{"formula": "tetragonal ordered NaMnAs0.5Sb0.5", "sg": "#99", "xc": "PBEsol", "a-axis length [Å]": 4.162, "unit-cell edge length c [Å]": 7.238}
{"formula": "cubic Mg3MnO4", "sg": "#221", "case": "chromium-on-manganese substitution, 1 in 4", "xc": "PBEsol", "a-axis length [Å]": 4.257, "doped-site bond distance d_avg, averaged over the 6 nearest neighbours [Å]": 2.094, "relative change in mean atomic volume [%]": -0.349}
{"formula": "tetragonal ordered Mo0.25W0.75GeSi", "sg": "#107", "case": "indium-on-silicon substitution (next to 5 Ge, 1 Mo and 4 W), 25% In", "xc": "PBEsol", "a-axis length [Å]": 4.645, "unit-cell edge length c [Å]": 16.51, "doped-site bond distance d_avg, averaged over the 10 nearest neighbours [Å]": 2.766, "relative change in mean atomic volume [%]": 5.194}
{"formula": "hexagonal WSeS", "sg": "#187", "xc": "PBE+D3(BJ)", "a-axis length [Å]": 3.215, "unit-cell edge length c [Å]": 24.94}
{"formula": "monoclinic ordered Ge0.5Si2.5N4", "sg": "#6", "case": "aluminum-on-silicon substitution (site 1 of 5), 20% Al", "xc": "PBEsol", "a-axis length [Å]": 7.857, "lattice constant b [Å]": 2.960, "unit-cell edge length c [Å]": 7.777, "doped-site bond distance d_avg, averaged over the 4 nearest neighbours [Å]": 1.821, "relative change in mean atomic volume [%]": 3.410}
{"formula": "CdZnSe2", "sg": "P3m1", "case": "Cl substituting for Se (next to 1 Cd and 3 Zn), 5.56% Cl", "xc": "PBEsol", "a-axis length [Å]": 4.150, "unit-cell edge length c [Å]": 6.822, "doped-site bond distance d_avg, averaged over the 4 nearest neighbours [Å]": 2.680, "relative change in mean atomic volume [%]": 1.360}
{"formula": "wurtzite AlP", "sg": "P63mc", "xc": "PBE", "a-axis length [Å]": 3.886, "unit-cell edge length c [Å]": 6.379}
{"formula": "cubic KNaTe", "sg": "#216", "xc": "PBEsol", "a-axis length [Å]": 7.716, "D_calc [g/cc]": 2.742, "average nearest-neighbor distance ⟨d_NN⟩ [Å]": 3.341, "average distance between K and its 4 nearest neighbours [Å]": 3.341}
{"formula": "hexagonal Rh2Al5", "sg": "#194", "case": "nickel-on-rhodium substitution (9-fold site), 1 in 8", "xc": "PBEsol", "a-axis length [Å]": 7.854, "unit-cell edge length c [Å]": 7.773, "doped-site bond distance d_avg, averaged over the 9 nearest neighbours [Å]": 2.463, "relative change in mean atomic volume [%]": -1.349}
{"formula": "bcc Ta", "case": "gold on a lattice site, 1 in 32", "xc": "PBE", "a-axis length [Å]": 3.317, "doped-site bond distance d_avg, averaged over the 8 nearest neighbours [Å]": 2.902, "relative change in mean atomic volume [%]": -0.251}
{"formula": "cubic GaAs", "xc": "PBEsol", "a-axis length [Å]": 5.690, "D_calc [g/cc]": 5.215, "average nearest-neighbor distance ⟨d_NN⟩ [Å]": 2.464, "smallest interatomic separation [Å]": 2.464, "lab value": "a = 5.654 Å (zincblende), density 5.3 g/cm³ (cubic, single crystal)"}
{"formula": "orthorhombic HfSnO4", "sg": "#65", "case": "antimony-on-tin substitution, under +3% of biaxial strain in the (001) plane ({001} on the underlying tetragonal axes), 1 in 4", "xc": "PBEsol", "a-axis length [Å]": 6.977, "lattice constant b [Å]": 7.029, "unit-cell edge length c [Å]": 3.159, "doped-site bond distance d_avg, averaged over the 6 nearest neighbours [Å]": 2.132, "relative change in mean atomic volume [%]": 0.631}
{"formula": "monoclinic ordered Sn0.5GeSi1.5N4", "sg": "#6", "case": "aluminum-on-silicon substitution (site 2 of 3), 1 in 9", "xc": "PBE", "a-axis length [Å]": 7.979, "lattice constant b [Å]": 3.075, "unit-cell edge length c [Å]": 8.106, "doped-site bond distance d_avg, averaged over the 4 nearest neighbours [Å]": 1.907, "relative change in mean atomic volume [%]": 1.341}
{"formula": "β-InSe", "sg": "#194", "case": "cadmium-on-indium substitution, under -4.5% of biaxial strain in the (0001) plane, 1 in 16", "xc": "PBE+D3(BJ)", "a-axis length [Å]": 3.852, "unit-cell edge length c [Å]": 16.97, "doped-site bond distance d_avg, averaged over the 4 nearest neighbours [Å]": 2.649, "relative change in mean atomic volume [%]": -1.909}
{"formula": "rock-salt ScN", "case": "oxygen-on-nitrogen substitution, 3.7% O", "xc": "PBE", "a-axis length [Å]": 4.507, "doped-site bond distance d_avg, averaged over the 6 nearest neighbours [Å]": 2.295, "relative change in mean atomic volume [%]": -0.215}
{"formula": "rhombohedral TlBiS2", "sg": "#166", "xc": "r2SCAN", "a-axis length [Å]": 4.121, "unit-cell edge length c [Å]": 22.28, "D_calc [g/cc]": 7.260, "average nearest-neighbor distance ⟨d_NN⟩ [Å]": 2.937, "average distance between Tl and its 6 nearest neighbours [Å]": 3.206, "lab value": "a = 4.15 Å (rhombohedral, hexagonal axes)"}
{"formula": "cubic ordered InSb0.75P0.25", "sg": "#215", "case": "zinc-on-indium substitution, 12.5% Zn", "xc": "PBE", "a-axis length [Å]": 6.396, "doped-site bond distance d_avg, averaged over the 4 nearest neighbours [Å]": 2.636, "relative change in mean atomic volume [%]": -3.444}
{"formula": "trigonal In5GaP3As3", "sg": "#156", "xc": "LDA", "a-axis length [Å]": 4.134, "unit-cell edge length c [Å]": 20.31}
{"formula": "rhombohedral perovskite CsGeBr3", "case": "bismuth-on-germanium substitution, 1 in 7", "xc": "PBEsol", "a-axis length [Å]": 7.810, "unit-cell edge length c [Å]": 9.557, "doped-site bond distance d_avg, averaged over the 6 nearest neighbours [Å]": 2.851, "relative change in mean atomic volume [%]": 0.644}
{"formula": "Ta3NbS7Se", "sg": "P3m1", "case": "I substituting for Se, 1 in 4", "xc": "PBE+D3(BJ)", "a-axis length [Å]": 3.324, "unit-cell edge length c [Å]": 23.81, "doped-site bond distance d_avg, averaged over the 3 nearest neighbours [Å]": 2.821, "relative change in mean atomic volume [%]": 1.687}
{"formula": "rhombohedral Sc2In3Al2N7", "sg": "#160", "xc": "r2SCAN", "a-axis length [Å]": 3.155, "unit-cell edge length c [Å]": 53.98}
{"formula": "hexagonal ZrMoN2", "sg": "#187", "xc": "PBE", "a-axis length [Å]": 3.007, "unit-cell edge length c [Å]": 5.639}
{"formula": "rock-salt AgCl", "sg": "Fm-3m", "case": "Cd substituting for Ag, 1 in 16", "xc": "PBEsol", "a-axis length [Å]": 5.470, "doped-site bond distance d_avg, averaged over the 6 nearest neighbours [Å]": 2.688, "relative change in mean atomic volume [%]": 1.423}
{"formula": "monoclinic Co5Pd", "sg": "#8", "xc": "PBEsol", "a-axis length [Å]": 9.216, "lattice constant b [Å]": 2.536, "unit-cell edge length c [Å]": 5.949}